Compound; Space group; Functional; net magnetic moment μ [Bohr magnetons per atom]
CsKUBr6; F-43m; PBEsol+U+SOC; 0.17